Simulation summary

Within r2SCAN, Rh₂PtIn (space group I4/mmm) is found to have a net magnetization of 0.16 T and a spin polarization at the Fermi level of 26 %.

CrCu₃Au₁₂ (space group P4/mmm) was studied in r2SCAN, where its net magnetization equals 0.20 T and its spin polarization at the Fermi level equals 0.0 %.

Within r²SCAN+U, MgNi2SbO6 (space group R3) is found to have a net magnetization of 0.34 T and a spin polarization at the Fermi level of 100 %.

Within r2SCAN, KNa2Pu2O7 (space group Cmcm) is found to have a net magnetization of 0.32 T.

Within r2SCAN, TiFe₁₂ (space group I4/mmm) is found to have a net magnetization of 2.13 T and a spin polarization at the Fermi level of -42 %.

Within r²SCAN+rVV10, La₄CoBi₂ (space group I4/mmm) is found to have a net magnetization of 0.014 T and a spin polarization at the Fermi level of 11 %.

elpasolite Cs₂KCrF₆ was studied in r²SCAN+U, where its net magnetization equals 0.19 T.

Within r²SCAN+U+rVV10, MnPa₆Br₁₅ (space group Im-3m) is found to have a net magnetization of 0.098 T and a spin polarization at the Fermi level of -89 %.

Ag₃SnI₂F₆ (space group C2/m) was studied in r2SCAN, where its net magnetization equals 0.029 T and its spin polarization at the Fermi level equals -45 %.

Within r²SCAN+U, Cs₂LiV₃F₁₂ (space group R-3) is found to have a net magnetization of 0.25 T.

Within r2SCAN, ScCoZn (space group P-62m) is found to have a net magnetization of 0.070 T and a spin polarization at the Fermi level of -8 %.

Within r²SCAN+U, Ba₂Co₉O₁₄ (space group R-3) is found to have a net magnetization of 0.39 T.

Within r²SCAN+U, CaNi2O4 (space group C2/m) is found to have a net magnetization of 0.30 T.

K₂UCl₅ (space group Pnma) was studied in r²SCAN+U, where its net magnetization equals 0.15 T.

Within r2SCAN, Gd₅Pt₃ (space group P6₃/mcm) is found to have a net magnetization of 2.23 T and a spin polarization at the Fermi level of 31 %.

Within r2SCAN, ZrNi₈Zn₃ (space group P3m1) is found to have a net magnetization of 0.15 T and a spin polarization at the Fermi level of -42 %.